DFT results

According to ωB97M-V//ωB97X-D3(BJ), gaseous GeHI (name: iodogermylene) (remark: not checked against measurements; probably a little low, as the bonds to iodine come out too short) has a vertical electron affinity (VEA) of 1.32 eV and an anion vertical detachment energy of 1.59 eV.